First-principles data

## amorphous Na2Si2O5, one He atom, at one cell's bottleneck, in a ring of 4 Na, 1 Si and 5 O atoms, centred 1.21 Å from the nearest atom of the undisturbed glass, closest contact He to Na 1.92 Å
r2SCAN on r2SCAN+rVV10 geometries results
remark: not checked against measurements; a learned potential made the glass; bonds of the glass change
permeation energy barrier ΔE$_{perm}$ (top of the easiest pathway through the glass, with the free gas as zero): 0.63 eV
diffusion barrier (highest point on the lowest-barrier path through the glass, relative to the lowest-energy site): 0.61 eV

## bilayer of PtSSe (S-Pt-Se from the bottom) on PtSSe (Se-Pt-S from the bottom) in AcB AcB stacking, sites lettered from the bottom, anions in capitals
optB86b-vdW results
remark: not checked against measurements; sensitive to the choice of valence shells
total energy minus that of the AcB CbA stacking: -80.80 meV per unit cell
interlayer spacing d (between the facing atomic planes): 2.364 Å